First-principles data

According to r2SCAN+rVV10, Na(110) on Al2O3(0001) (corundum type) has an interfacial distance of 1.32 Å.
At the r2SCAN+rVV10 level, Sc(0001) on Al-ended 211 MAX-structured V2AlC(0001) shows an interfacial distance of 2.44 Å.
At the r2SCAN+rVV10 level, Os(0001) on rhombohedral trifluoride-structured AlF3(10−10) shows an interfacial distance of 2.56 Å.
According to r2SCAN+rVV10, Ru(0001) on zircon-structured ScPO4(100) has an interfacial distance of 2.05 Å.
According to r2SCAN+rVV10, Os(0001) on Zr-ended orthorhombic perovskite-structured CaZrO3(010) has an interfacial distance of 2.15 Å.
According to r2SCAN+rVV10, Ni(111) on SiC(110) (zinc blende type) has an interfacial distance of 1.76 Å.
At the r2SCAN+rVV10 level, Ni(111) on fluorite-structured SrF2(110) shows an interfacial distance of 2.31 Å.
At the r2SCAN+rVV10 level, Fe(110) on Ti-ended orthorhombic perovskite-structured CaTiO3(010) shows an interfacial distance of 1.56 Å.
At the r2SCAN+rVV10 level, Au(001) on zircon-structured ZrSiO4(100) shows an interfacial distance of 2.07 Å.
According to r2SCAN+rVV10, Zr(0001) on Sr-ended orthorhombic perovskite-structured SrHfO3(010) has an interfacial distance of 2.54 Å.
According to r2SCAN+rVV10, Ru(0001) on zircon-structured HfSiO4(100) has an interfacial distance of 1.96 Å.
According to r2SCAN+rVV10, Re(0001) on SiO2(101) (α-cristobalite type) has an interfacial distance of 2.30 Å.
At the r2SCAN+rVV10 level, TiN(001) on TiO2(101) (rutile type) shows an interfacial distance of 1.83 Å.
According to r2SCAN+rVV10, Pt3Sn(111) on Mg-ended cubic perovskite-structured KMgF3(001) has an interfacial distance of 2.63 Å.
At the r2SCAN+rVV10 level, Ru(0001) on SnO2-ended cubic perovskite-structured BaSnO3(001) shows an interfacial distance of 2.20 Å.
At the r2SCAN+rVV10 level, Rh(001) on rutile-structured ZnF2(110) shows an interfacial distance of 1.88 Å.